First-principles data

At the GFN1-xTB (tight binding) level, NiAs-type aluminum arsenide (P63/mmc) (biaxially strained by +2.4% in the (0001) plane, cell otherwise fixed) (remark: doubtful: it relaxed to a cell whose proportions differ from the given one's by over 8%) shows a lowest zone-center optical phonon frequency (negative if imaginary) of 110.4 cm-1. At the r2SCAN level, KNa2H3 (Immm) shows a length of lattice vector a of 3.688 Å, a unit-cell parameter b of 4.700 Å, a length of lattice vector c of 11.91 Å, a density ρ of 1.417 g/cm^3, a mean nearest-neighbor separation of 2.383 Å and a mean bond length at the K site for 8-fold coordination of 2.977 Å.